{"compound": "monoclinic niobia (Nb2O5)", "space_group": "C2/m", "system": "uniaxial strain ε = +1.6% along [100]", "method": "PBEsol", "strain-induced change in total energy [meV/atom]": 0.468, "σ_uniaxial (tensile > 0) [GPa]": 0.542}
{"compound": "tetragonal Ga2AlBN4", "space_group": "P-42m", "system": "+0.75% isotropic strain within the (001) plane", "method": "SOGGA", "strain-induced change in total energy [meV/atom]": 1.066, "mean biaxial stress (tension positive) [GPa]": 2.502}
{"compound": "tetragonal Zn2GeSiN4", "space_group": "I-42m", "system": "uniaxial strain ε = -2% along [001]", "method": "AM05", "strain-induced change in total energy [meV/atom]": 2.711, "σ_uniaxial (tensile > 0) [GPa]": -3.826}
{"compound": "half-Heusler TiCoSb", "space_group": "F-43m", "system": "+1.5% biaxial strain in the (001) plane", "method": "r²SCAN", "strain-induced change in total energy [meV/atom]": 6.826, "mean biaxial stress (tension positive) [GPa]": 4.612}
{"compound": "orthorhombic HgSnSe", "space_group": "Cmme", "system": "+2% (001) biaxial strain, out-of-plane dimension fixed", "method": "r2SCAN+rVV10", "remark": "doubtful", "strain-induced change in total energy [meV/atom]": 7.555}
{"compound": "trigonal HfPtSSe3", "space_group": "P3m1", "system": "+4.5% isotropic strain within the (0001) plane", "method": "r2SCAN+D3(BJ)", "strain-induced change in total energy [meV/atom]": 45.76, "mean biaxial stress (tension positive) [GPa]": 6.799}
{"compound": "GaAlAsSb", "space_group": "R3m", "system": "-3% biaxial strain in the (0001) plane", "method": "optB88-vdW", "strain-induced change in total energy [meV/atom]": 18.65, "mean biaxial stress (tension positive) [GPa]": -3.826}
{"compound": "rhombohedral Cd5SSeTe3", "space_group": "R3m", "system": "uniaxial strain ε = +0.8% along [0001]", "method": "PBEsol", "strain-induced change in total energy [meV/atom]": 0.344, "σ_uniaxial (tensile > 0) [GPa]": 0.448}
{"compound": "KCuH2", "space_group": "C2/m", "system": "+1% uniaxial strain along [001]", "method": "PBEsol", "strain-induced change in total energy [meV/atom]": 0.176, "σ_uniaxial (tensile > 0) [GPa]": 0.373}
{"compound": "orthorhombic Al3P2As", "space_group": "Imm2", "system": "-1.6% isotropic strain within the (001) plane", "method": "GFN1-xTB (tight binding)", "strain-induced change in total energy [meV/atom]": 3.461, "mean biaxial stress (tension positive) [GPa]": -1.651}
{"compound": "monoclinic RbK3Zn2As2H2", "space_group": "Pm", "system": "uniaxial strain ε = -3.6% along [001]", "method": "LDA", "strain-induced change in total energy [meV/atom]": 2.238, "σ_uniaxial (tensile > 0) [GPa]": -0.807}
{"compound": "orthorhombic VRuPtAu", "space_group": "Pmmm", "system": "-3% isotropic strain within the (100) plane", "method": "MACE-MPA-0 (machine-learned potential)", "strain-induced change in total energy [meV/atom]": 31.96, "mean biaxial stress (tension positive) [GPa]": -12.41}